crystal, symmetry, theory, E_f [eV/atom], measured
monoclinic tungsten(IV) oxide, -, r²SCAN, -2.1, formation enthalpy = -590 kJ/mol (298 K)
spinel MnFe2O4, Fd-3m, GGA-PBE, -1.3, "formation enthalpy = -1226 kJ/mol (cubic, 298 K)"
ZrIr, Pm-3m, rev-vdW-DF2, -0.8, -
L21 Pd₂ZrAl, -, HSE, -0.9, -
orthorhombic Rb₃Ti₃O(PO₄)₃(P₂O₇), Pca2₁, GGA-PBE, -2.5, -
tetragonal lithium gadolinium tetrafluoride, I4₁/a, PBE+D3, -3.7, -
cubic chromium monosilicide, P2₁3, r²SCAN, -0.2, formation enthalpy = -15 kcal/mol (298 K)
zinc blende silver monoiodide, -, GGA-PBEsol, -0.2, formation enthalpy = -14.91 kcal/mol (zinc blende (γ))